According to r²SCAN+D3(BJ), Br1 Cl2 Cs1 Pb1 (P4/mmm) (remark: doubtful: it includes the strain energy of another functional's geometry) has an energy of mixing from CsPbBr3 and CsPbCl3 in the Pm-3m structure of 1.829 meV/atom.